Computed values

## BiCa4Te2Br (I4/mmm), (100) slab, 12.5-Å-thick slab
r2SCAN results
surface energy σ: 0.4 J m-2

## Nb2CaSrO6 (I-42m)
PBEsol+DMFT results
long-time d-shell moment in the paramagnet (maximum over sites): 0.201 Bohr magnetons
largest equal-time local magnetic moment of any d shell: 1.496 Bohr magnetons
QP mass enhancement: 1.249

## Cr2VScO6 (R3), Zn substitutional on Cr (Zn_Cr) (site 1 of 2), substitution level 1/8
PBEsol results
remark: doubtful
ΔE_sub: 0.9 eV

## Ga2CuInO4 (P-6m2), (11-20) slab, 6.0-Å-thick slab
PBEsol results
remark: doubtful: the cells may differ in a second way, such as a distortion that only some of them made, so their differences needn't come from the stated change
theoretical minimum direct energy gap: 0.188 eV

## ordered Hf1.5Zr0.5O (Imma)
r2SCAN+D3(BJ)-ATM results
average volume per atom: 15 Å³ per atom

## Pd7Pt3 (C2/m), (100) slab, 6.9-Å-thick slab
PBEsol results
work function Φ: 5.0 eV

## In2Au3Pd4 (C2/m), (001) slab, 8.3-Å-thick slab
PBEsol results
surface energy σ: 1.4 J m-2

## HgZnMg2Te4 (Pm)
LDA results
remark: doubtful: it includes the strain energy of another functional's geometry
formation energy from the elements: -0.5 eV/atom

## PdWV (P4/nmm)
PBEsol results
a-axis lattice constant: 2.953 Å
c-axis lattice parameter: 9.927 Å
mass per unit volume: 13.09 g/cm3
mean nearest-neighbour (NN) spacing: 2.610 Å
mean nearest-neighbour (NN) distance of vanadium for a coordination number of 8: 2.576 Å
mean nearest-neighbour (NN) distance of tungsten for a coordination number of 8: 2.666 Å

## Ca3RhIn3Ge2 (P-62m), (10-10) surface, 19.0 Å film
HSE06 results
remark: doubtful: it includes the strain energy of another functional's geometry
surface energy σ: 0.9 J m-2

## Ni4Ru (I4/m), (110) slab, 11.9-Å-thick slab
HSE06 results
remark: doubtful: it includes the strain energy of another functional's geometry
surface energy σ: 2.6 J m-2

## IrRuBaAs2, thin (100)-oriented layer, approximately 8 Å thick, with Co on the outermost Ru sites
PBEsol results
density of electronic states g(E) within roughly 0.2 eV on either side of the Fermi level: 0.450 states/eV per atom
spin polarisation in the vicinity of the Fermi level: -36.73 %
largest on-site spin moment: 0.670 Bohr magnetons

## InGa3N3As (Cm), (010) surface, 7.0 Å film
HSE06 results
theoretical VBM–CBM gap: 1.5 eV

## IrTaO4 (C2/m), (100) slab, 17.8-Å-thick slab
LDA results
remark: doubtful: it includes the strain energy of another functional's geometry
surface energy σ: 1.8 J m-2

## Nb3Te (Pm-3n), Ga substituting for Nb, 1 in 24
r2SCAN results
density of electronic states g(E) within roughly 0.4 eV on either side of the Fermi level: 0.548 states/eV per atom

## SnPb5S6 (P2/m)
HSE06 results
theoretical VBM–CBM gap: 0.5 eV

## Pd4Ni2Si5Ge3 (Cm)
PBEsol results
average volume per atom: 15 Å³ per atom

## Li2AgInCl6 (R3), Hg substituting for In, 1 in 4
PBEsol results
ΔE_sub: 2.7 eV

## Zn3Sb2 (P-1), (100) slab, 12.7-Å-thick slab
PBEsol results
theoretical VBM–CBM gap: 0.4 eV

## TaRh (Pmma)
PBEsol results
density of electronic states g(E) within roughly 0.4 eV on either side of the Fermi level: 0.814 states/eV per atom

## AgY2Se (Cmcm), (110) slab, 11.7-Å-thick slab
r2SCAN+SOC results
theoretical VBM–CBM gap: 0.0 eV

## AlNb2HfC2 (P6_3/mmc), Cr substitutional on Nb (CrNb), with 8.33% chromium
r2SCAN+rVV10 results
density of electronic states g(E) within roughly 0.4 eV on either side of the Fermi level: 0.301 states/eV per atom
spin polarisation in the vicinity of the Fermi level: 4.11 %
net spin magnetization integrated over the cell: 2.549 Bohr magnetons
largest on-site spin moment: 2.287 Bohr magnetons

## Ga2In3Sc3N8 (C2/m), S substitutional on N (SN) (site 5 of 5), substitution level 1/24
r2SCAN results
theoretical largest energy gap near the Fermi level: 1.355 eV
theoretical gap between the highest occupied and lowest unoccupied levels: 0.000 eV

## ordered AtBr0.5Cl2.5 (Cm)
rVV10 results
mass per unit volume: 4.426 g/cm3
mean nearest-neighbour (NN) spacing: 2.614 Å
a-axis lattice constant: 9.507 Å
b lattice parameter: 6.577 Å
c-axis lattice parameter: 8.126 Å
conventional unit-cell parameter β: 91.04 degrees